Simulation summary

- Ti2MoIr (space group Fm-3m): r²SCAN calculated band gap 0.00 eV
- Sr<sub>6</sub>CoRu<sub>2</sub>O<sub>12</sub> (space group C2/m): r²SCAN+U calculated band gap 1.11 eV
- MgMnNiRh (space group F-43m): r²SCAN calculated band gap 0.00 eV
- wurtzite GaN (space group P63mc): GW (G₀W₀@r²SCAN) calculated band gap 3.50 eV [expt.: band gap = 3.3 eV (0 K, direct)]